interstitial Cl in amorphous InGaZnO4 (cooled at 270 K/ps), charge -1, as a chloride ion, with Cl bonded to In at 2.58 Å, In at 2.71 Å by DFT-r2SCAN (remark: a learned potential made the glass) → highest harmonic wavenumber of the defect's atoms, with the host held 217 cm-1, Bader charge of that Cl -0.68 e